DFT results

According to PBEsol, Zn diffusion along the coincident-site Rh(111)/Al<sub>2</sub>O<sub>3</sub>(0001) heterointerface (Al-terminated α-Al<sub>2</sub>O<sub>3</sub>) (commensurate 3:1 interface supercell, rotated 30°, Al<sub>2</sub>O<sub>3</sub> strained -2.2%/-2.2%) (remark: the same calculation in r2SCAN missed its lab check; an idealized interface; the cell's two interfaces act on each other across the thin layer) has a ΔE<sub>seg</sub> (reference: most stable solute site in bulk Rh, negative = segregation favored) of -0.25 eV.
According to r2SCAN, the Sn-doped Σ9 (221)[1-10] symmetric tilt grain boundary in fcc Rh (solute coverage 1.15 atoms/nm²) (remark: this method missed its lab check) has a most negative segregation energy among the sites, from the most stable site in bulk Rh (negative = attractive) of -0.25 eV.